With r2SCAN with HSE06 band edges, we obtain for Ni on Ti's site in SrTiO3 (Imma) (remark: further charges may be stable; By its imaginary polar vibration the perfect crystal would distort at 0 K, and these numbers are for the undistorted form) an unpaired electron number in the q = 0 state of 0.00 and an unpaired electron number in the q = -2 state of 2.

With r2SCAN+rVV10 with HSE06 band edges, we obtain for Br_Se in monoclinic TeSe5 (C2) (site 4c at 0.11 0.61 0.34) a full width at half maximum of the emission band at 300 K for hole capture at charge 0 of 0.32 eV.

Calculations on the (111) surface of spinel ZnGa2O4 (Fd-3m) (ending in half a plane of Ga over Zn) with r2SCAN yield a height of occupied surface states above the valence-band maximum (VBM) of 0.71 eV, an empty surface state depth below EC of 2.18 eV and a half the trace of the surface stress tensor (tensile positive) of -2.6 N/m.

With r2SCAN+rVV10, we obtain for the (11-2) surface of C10H8Br4CdN2 (P21/c) (ending in Br (out of HBr2) over Cd, HBr2 and N, from the bulk band edges) an ionization potential (IP) of 6.8 eV.

With HSE06, we obtain for the Ti_Hf-Si_Hf complex in monoclinic hafnium oxide (remark: the host may rearrange around Si_Hf–Ti_Hf(+2)) an ε(2+/+) − Ev of 0.31 eV and an Ec − ε(2+/+) of 5.38 eV.

Calculations on the (100) surface of Ca3Ga2P4 (C2/c) (ending in Ga over P, from the bulk band edges) with HSE06 yield a conduction band minimum below the vacuum level of 2.7 eV.

With r2SCAN, we obtain for cubic calcium indate (Fd-3m) an energy above the ground-state hull of 16 meV/atom, a cohesive energy (E_coh) of 4.85 eV atom⁻¹ and a ρ of 5.55 g cm⁻³.

With r2SCAN, we obtain for the La_Zr-F_O complex in monoclinic zirconia (P21/c) a lowest energy found at a separation of 4.91 Å relative to the nearest-neighbor pair (charge state 0) of 0.36 eV and a lowest energy found at a separation of 5.02 Å relative to the nearest-neighbor pair (charge state 0) of 0.33 eV.

Calculations on Va_N in monoclinic ordered Ga0.125Al0.875N (Cm) (site 4b at 0.15 0.25 0.17) with HSE06 (remark: further charges may be stable) yield a zero-phonon line energy E_ZPL for capture of a hole by the defect with charge 0 of 4.01 eV, a reorganization energy for hole capture by the q = 0 defect of 0.94 eV, an avg. phonon energy (h⁺ capture at q = 0) of 63 meV, a lower bound to the Huang-Rhys S factor for hole capture at a centre in charge state 0 of 14.8, a classical barrier for nonradiative hole capture in charge state 0 of 2.51 eV and a peak emission energy Eem for hole capture at charge 0 (if radiative) of 3.07 eV.

Calculations on As vacancy in CsCdAsSe3 (P21/c) (in the growth that favours it most) with r2SCAN+rVV10 with HSE06 band edges (remark: further charges may be stable) yield a formation energy with the Fermi level at midgap of 0.88 eV.

With r2SCAN, we obtain for the Al_Zn-Al_Zn complex in zinc telluride a metastable ε(2+/+) − Ev of 1.82 eV and a metastable ε(+/0) − Ev of 1.06 eV.

Calculations on the monoclinic La3Ga4Al2 (100) surface (C2/m) (Ga-terminated, with Al beneath) with r2SCAN yield a vacuum work function of 3.9 eV.

With HSE06, we obtain for the (100) face of monoclinic Cs3(HSeO4)(SeO4) (P21/m) (terminated by 2 Cs, with 2 O beneath, from the bulk band edges) an ionization potential (IP) of 6.8 eV.

Calculations on Sr vacancy in SrLaAsSe (R3m) with DD-RSH-CAM yield an ε(2+/2−) − Ev of 0.78 eV and an Ec − ε(2+/2−) of 0.69 eV.

With r2SCAN, we obtain for the cubic Zr6Pd7Al16 (110) surface (Fm-3m) (terminated by a half layer of Al, with Zr2Pd3Al8 beneath) a vacuum work function of 4.3 eV.

With r2SCAN+rVV10 with HSE06 band edges, we obtain for rhombohedral ScSb3Te6 (R-3m) a p-type pinning energy E_pin(p) − E_VBM of -0.12 eV and an n-type doping limit (E_CBM − EF) of 0.34 eV.

With r2SCAN, we obtain for Va_Sc⁰ in tetragonal Sc2Ni2In (P4/mbm) (Sc-rich) (remark: ends as Ni on Sc's site beside a vacancy of Ni) an E_f (unrelaxed) of 3.65 eV and a Δμ_tot of 0.0 Bohr magnetons.

With r2SCAN+rVV10, we obtain for the hexagonal BaPdTe (10-12) surface (P63/mmc) (PdTe-terminated, with 2 Ba beneath) a surface energy of 0.7 J m⁻².

With r2SCAN, we obtain for orthorhombic NaV3(PO4)3 (Ima2) a magnetic moment per atom of 0.0 Bohr magnetons per atom.

With r2SCAN, we obtain for the trigonal KNaSO4 (01-12) surface (P-3m1) (terminated by 2 O, with O beneath) a height of occupied surface states above the valence-band maximum (VBM) of 0.23 eV and a half the trace of the surface stress tensor (tensile positive) of 0.5 N/m.

With r2SCAN with HSE06 band edges, we obtain for Mg_Er in erbium pyrogermanate (Er2Ge2O7) (in the growth that favours it most) a defect formation energy at the valence band maximum (q = +1) of 1.42 eV, a defect formation energy at the valence band maximum (q = 0) of 1.99 eV and a defect formation energy at the valence band maximum (q = -1) of 3.66 eV.

Calculations on the (001) surface of WMo3 (P4/mmm) (ending in Mo over Mo and W) with r2SCAN yield a vacuum work function of 3.8 eV.

Calculations on the rhombohedral Co3Ge2 (0001) surface (R-3m) (terminated by 3 Co, with Ge beneath and, on the other side, terminated by 2 Ge, with 3 Co beneath) with r2SCAN yield an average surface energy of 1.37 J m⁻² and an average isotropic surface stress (positive = tensile) of 1.8 N/m.

With HSE06, we obtain for trigonal Mg2ZnCl6 (P-31m) a theoretical monolayer bandgap Eg of 6.72 eV.

Calculations on As_Ga in chalcopyrite GaAs0.5P0.5 (I-42d) (in the growth that favours it most) with r2SCAN with HSE06 band edges yield a defect formation energy at the valence band maximum (q = -4) of 10.65 eV.

With r2SCAN with HSE06 band edges, we obtain for Sb_i in wurtzite-derived Mg2SbN3 (Cmc21) (in equilibrium with the phases into which the crystal would decompose) (remark: further charges may be stable) a formation energy with the Fermi level at midgap of 4.81 eV.

With PBE0, we obtain for the La_Al-F_O complex in α-alumina (remark: some electrons of F_O–La_Al(-2) may be the host's own) an ε(−/2−) − Ev of 7.83 eV.

Calculations on the (100) surface of LaS2 (Pnma) (ending in S over LaS) with r2SCAN yield a surface energy of 0.8 J m⁻².

With r2SCAN, we obtain for the Heusler Co2MnSn (100) surface (terminated by a half layer of Co, with MnSn beneath) a half the trace of the surface stress tensor (tensile positive) of 1.2 N/m.

Calculations on Zr_Pr in cubic NaPrTe2 (Fd-3m) (in the growth that favours it most) with r2SCAN+rVV10 with HSE06 band edges (remark: further charges may be stable) yield a formation energy with the Fermi level at midgap of -0.13 eV.

With r2SCAN with HSE06 band edges, we obtain for Va_Al in monoclinic ordered Sc0.25Al0.75N (Cm) (site 2a at 0.24 0 0.9, in the growth that favours it most) a formation energy with the Fermi level at midgap of 5.94 eV.

With r2SCAN with HSE06 band edges, we obtain for N_Se in monoclinic Cu3In2GaSe6 (C2) (site 4c at 0.23 0.13 -0.0, in the growth that favours it most) a defect formation energy at the valence band maximum (q = 0) of 2.86 eV and a defect formation energy at the valence band maximum (q = -1) of 2.90 eV.